dilithium cyanamide (Li₂CN₂) [No. 139] (-1% strain applied along the [001] axis) was studied in GGA-PBEsol, where its mean transverse strain equals 0.467 %.